Formula; Symmetry; Functional; abs(m_spin) on Rh (SOC) [Bohr magnetons]; Total spin mag. moment incl. SO coupling [μB per formula unit]
RhPt7Cu4; P-3m1; r²SCAN; 0.69; 1.15